Computed values

Task: estimate the PBE+D3(BJ) result for In2PBr in Pmn21.
Answer: average volume per atom 29.4 Å^3/atom